Simulation summary

We ran r²SCAN-L on Ni7Ge (space group P-6m2) (remark: doubtful: it includes the strain energy of another functional's geometry) and found that its ΔHf is -0.07 eV per atom.
When Zr3Ti2S7Se3 (space group P3m1) is calculated with LDA (remark: doubtful: it includes the strain energy of another functional's geometry), the ΔHf is -1.45 eV per atom.
When ScIn2Al2N5 (space group R3m) (R3m order with 30% unlike pairs) is calculated with r²SCAN, the ΔHf is -0.97 eV per atom.
When Ti2MoCo (space group Fm-3m) is calculated with WC (remark: doubtful: it includes the strain energy of another functional's geometry), the ΔHf is -0.28 eV per atom.
When MgHg2STe2 (space group Cm, No. 8) is calculated with HSE06, the ΔHf is -0.55 eV per atom.
When NaGeP (space group P63mc, No. 186) is calculated with RPA@r²SCAN, the ΔHf is -0.37 eV per atom.
When CsSnI3 (space group Cmcm) is calculated with r²SCAN, the ΔHf is -1.20 eV per atom.
When C2H6IN (space group Pbca, No. 61) is calculated with rVV10, the ΔHf is -0.09 eV per atom.